Simulation summary

crystal, space group, system, theory, remark, result
"Si0.5Ge0.5(100), with OH on each dimer's Si and H on its Ge, on alternate sides of the row", -, "Cl atom (bonded to Hf; one of 4 alike) of intact adsorbed HfCl4, coverage 0.82 per nm²", r²SCAN on r²SCAN+rVV10 geometries, one random arrangement of the alloy, "atoms-in-molecules (AIM) charge on Cl in the ground state -0.60 e; Bader charge on core-ionised Cl, counting the hole's positive charge 0.11 e; ΔN_Bader of the adsorbate (core-hole state minus ground state, overestimates charge transfer) 0.12; max–min spread in initial-state Cl 2p3/2 chemical shifts among like atoms 0.52 eV"
the reaction Al(iPr-amd)I2* → AlI2* + iPr-amd* on Al-terminated Ni2Al3(10-11), -, "iPr-amd: N,N'-diisopropylacetamidinate", optB88-vdW//rev-vdW-DF2, "the same calculation in rev-vdW-DF2 missed its lab check; the barrier may be far too high, as the path may not begin at the reactant's lowest pose; only an estimate, as no saddle converged", activation energy from the adsorbed reactant 1.04 eV; transition-state energy relative to the gas-phase reactant -1.28 eV
GaAlSb2, P-4m2, "Sn-for-Al substitution (Sn_Al), atomically ordered alloy, each species in equilibrium with its pure elemental phase", r²SCAN+rVV10 with HSE06 band edges, not checked against measurements, E_form (E_F at midgap) 0.72 eV; preferred defect charge q with the electron chemical potential at mid-gap 1 e
amorphous Ga2O3, -, "O atom (bonded to 3 Ga; 3.49 Å from the defect) at interstitial H (charge -1; as a hydroxyl; nearest metals Ga at 2.4 Å, Ga at 2.5 Å, Ga at 2.7 Å, Ga at 2.7 Å and Ga at 2.8 Å)", HSE06 on r²SCAN geometries, such values missed their lab check; a learned potential made the glass; metals trap two of the electrons, ¹⁷O C_Q 4.76 MHz
amorphous Al2O3 on amorphous InGaZnO4, -, O atom (bonded to 1 H at 0.97 Å and 1 Sn at 1.96 Å with an angle of 109°; bonded to the added H and Sn; 1.1 Å into the amorphous InGaZnO4 from the interface) at Sn on Ga's site with added H (charge +2; 1.1 Å into the amorphous InGaZnO4 from the interface) in a stack, HSE, one small model of the interface; includes a wider rearrangement of the stack, net charge on O from ground-state IAO population analysis -0.81 e
gaseous InHCl, -, name: chlorohydridoindium, G0W0@ωB97X-D3(BJ)//ωB97X-D3(BJ), not checked against measurements, "binding energy of occupied level 7 counted down from the HOMO, degenerate levels counted once 23.9 eV; binding energy of occupied level 8 counted down from the HOMO, degenerate levels counted once 25.4 eV; binding energy of occupied level 9 counted down from the HOMO, degenerate levels counted once 25.4 eV"
gas-phase protolysis Hf(N(CH3)2)3Cp + CH3OH → Hf(N(CH3)2)2(CH3O)Cp + HN(CH3)2, -, -, transition-state theory with Eckart tunneling on PW6B95-D3(BJ)//ωB97X-D3(BJ), "the same calculation in ωB97M-V missed its lab check on rates; a lower saddle may exist; overstated, as the saddle lies below the reactants", log10 of the high-pressure-limit rate constant (cm³ molecule⁻¹ s⁻¹) at 100 °C -13.7; log10 of the high-pressure-limit rate constant (cm³ molecule⁻¹ s⁻¹) at 200 °C -14.1; log10 of the high-pressure-limit rate constant (cm³ molecule⁻¹ s⁻¹) at 300 °C -14.3; log10 of the high-pressure-limit rate constant (cm³ molecule⁻¹ s⁻¹) at 400 °C -14.4
diamond cubic Si, Fd-3m, "Cr–Ga complex (Cr_i–Ga_Si), charge +1, spin 2, about Cs symmetry, nucleus: Si with 3 Si at 2.34 to 2.39 Å, 1 Ga at 2.45 Å and 1 Cr at 2.76 Å, 2.76 Å from the atom with the most spin", PBEsol on HSE06 geometries, -, ∫(ρ↑ − ρ↓) dV over the atom's Voronoi cell 0.078 electrons
(10-14) FeCl2, -, "reaction Fe* + 2 Cl* + 2 pyridine(g) → Fe vacancy + FeCl2(py)2(g) (py = pyridine) at a top Fe atom (originally bonded to 5 Cl), 1.50 nm^2 surface supercell", RPBE//r²SCAN+rVV10, not checked against measurements; includes a rearrangement of the surface; its electronic state is in doubt; the vacancy's form may be peculiar to r2SCAN+rVV10, overall ΔE per removed atom -1.46 eV
(001) SnF4, -, "ligand transfer F* + Hacac → acac* + HF, which hands acac to a top Sn atom (originally bonded to 6 F), 1.65 nm^2 surface supercell", HSE06-D3(BJ)//r²SCAN+rVV10, not checked against measurements, E_ads before reaction (negative = bound) -1.26 eV; reaction energy from the separated reactants to the separated products -0.53 eV
Al4Sb3As, P-43m, "Cu at an interstitial site (Cu_i), ordered phase of the alloy, optimal growth conditions for incorporation, Cu chemical potential -0.11 eV relative to its elemental reference", r²SCAN+rVV10 with HSE06 band edges, a lower state may be missing; the defect may not keep this charge in a larger cell; not checked against measurements, ΔE_f(q = +2) with the Fermi energy at the VBM 1.38 eV
amorphous indium gallium zinc oxide with an atomic ratio of In:Ga:Zn = 2:1:2, -, "O atom (bonded to 2 In and 2 Zn; to 2 In and 1 Zn without the defect; 3.00 Å from the defect) at an O vacancy holding two H (charge +2; as one H on metal and a hydroxyl; the missing O was bonded to 1 In, 1 Ga and 1 Zn; nearest metals Ga at 1.7 Å, In at 2.3 Å, Zn at 2.4 Å, In at 3.3 Å and Zn at 3.4 Å)", LAK on r²SCAN geometries, "such values missed their lab check; a learned potential made the glass; the sign means little, as η is near 1", ¹⁷O C_Q -1.84 MHz